Computed values

Within DFT (r2SCAN), a NiFe4(01-12) slab [R-3m] is found to have an electron work function of 3.86 eV.
Within DFT (r2SCAN), an Al3TaTi4(001) slab [I4/mcm] is found to have an electron work function of 3.92 eV.
Within DFT (PBEsol), the (011) surface of HfPtZn [Cmcm] is found to have an electron work function of 4.05 eV.
Within DFT (r2SCAN), a Ni2Fe3(101) slab [I4/mmm] is found to have an electron work function of 4.17 eV.